First-principles data

Task: estimate the r2SCAN result for CaGa2 in Imma, #74.
Answer: phonon-limited resistivity at 300 K along the best direction in r2SCAN 24.05 μΩ cm, ratio of the highest to the lowest resistivity by direction in r2SCAN 2.17, phonon-limited resistivity at 77 K by Ziman's formula in r2SCAN 5.65 μΩ cm, rise of the phonon-limited resistivity with temperature at 300 K in r2SCAN 0.356 % per K, Drude lifetime of the electrons at 300 K in r2SCAN 13.0 fs and plasma energy in r2SCAN 3.36 eV

Q: What does r2SCAN give for AlCaCu4 in Cmmm, #65?
A: The phonon-limited resistivity at 300 K along the best direction in r2SCAN is 6.70 μΩ cm, the ratio of the highest to the lowest resistivity by direction in r2SCAN is 1.9, the phonon-limited resistivity at 77 K by Ziman's formula is 1.30 μΩ cm, the rise of the phonon-limited resistivity with temperature at 300 K in r2SCAN is 0.365 % per K, the Drude lifetime of the electrons at 300 K in r2SCAN is 12.5 fs and the plasma energy in r2SCAN is 6.86 eV.

Task: estimate the r2SCAN result for CsCl-type OsSi.
Answer: phonon-limited resistivity at 300 K along the best direction in r2SCAN 4.63 μΩ cm, ratio of the highest to the lowest resistivity by direction in r2SCAN 1, phonon-limited resistivity at 77 K by Ziman's formula in r2SCAN 0.75 μΩ cm, rise of the phonon-limited resistivity with temperature at 300 K 0.371 % per K, Drude lifetime of the electrons at 300 K in r2SCAN 27.3 fs and plasma energy in r2SCAN 6.22 eV

Q: What does r2SCAN give for Ga2Sc in Imma, #74?
A: The phonon-limited resistivity at 300 K along the best direction in r2SCAN is 21.05 μΩ cm, the ratio of the highest to the lowest resistivity by direction in r2SCAN is 1.45, the phonon-limited resistivity at 77 K by Ziman's formula in r2SCAN is 3.89 μΩ cm, the rise of the phonon-limited resistivity with temperature at 300 K in r2SCAN is 0.365 % per K, the Drude lifetime of the electrons at 300 K in r2SCAN is 9.8 fs and the plasma energy in r2SCAN is 4.36 eV.

Task: estimate the r2SCAN result for Y3AlN in Pm-3m.
Answer: phonon-limited resistivity at 300 K along the best direction in r2SCAN 25.47 μΩ cm

Q: What does r2SCAN give for GaIr2Nb in I4/mmm, #139?
A: The phonon-limited resistivity at 300 K along the best direction in r2SCAN is 15.74 μΩ cm, the ratio of the highest to the lowest resistivity by direction in r2SCAN is 4.12, the phonon-limited resistivity at 77 K by Ziman's formula in r2SCAN is 5.95 μΩ cm, the rise of the phonon-limited resistivity with temperature at 300 K in r2SCAN is 0.351 % per K, the Drude lifetime of the electrons at 300 K in r2SCAN is 13.5 fs and the plasma energy in r2SCAN is 3.38 eV.

Q: What does r2SCAN give for NiY in Cmcm, #63?
A: The phonon-limited resistivity at 300 K along the best direction in r2SCAN is 18.94 μΩ cm, the ratio of the highest to the lowest resistivity by direction in r2SCAN is 2.42, the phonon-limited resistivity at 77 K by Ziman's formula in r2SCAN is 4.73 μΩ cm, the rise of the phonon-limited resistivity with temperature at 300 K in r2SCAN is 0.35 % per K, the Drude lifetime of the electrons at 300 K in r2SCAN is 10.5 fs and the plasma energy in r2SCAN is 4.31 eV.

Task: estimate the r2SCAN result for cubic Al3Zr.
Answer: phonon-limited resistivity at 300 K along the best direction in r2SCAN 9.93 μΩ cm, ratio of the highest to the lowest resistivity by direction in r2SCAN 1, phonon-limited resistivity at 77 K by Ziman's formula in r2SCAN 1.02 μΩ cm, rise of the phonon-limited resistivity with temperature at 300 K in r2SCAN 0.39 % per K, Drude lifetime of the electrons at 300 K in r2SCAN 10.6 fs and plasma energy in r2SCAN 6.81 eV